Calculated properties

| formula | system | method | remark | initial-state energy (molecule next to the bond) referenced to the free gas and the bare glass [eV] |
|---|---|---|---|---|
| organosilicate glass (SiCOH) with CH3/Si = 1 (Si$_{22}$C$_{22}$O$_{33}$H$_{66}$ model) | reaction Si-CH3 + NH3 → Si-NH2 + CH4 of one molecule with one Si-CH3 bond, at one 1.85 Å bond picked as typical, with the attacked Si bonded to 3 O and 1 C, and the leaving C to 3 H and 1 Si at angles of 110°, 111° and 112° to the bond | r2SCAN+rVV10 | not checked against measurements; the glass is a bond-switching model | 0.07 |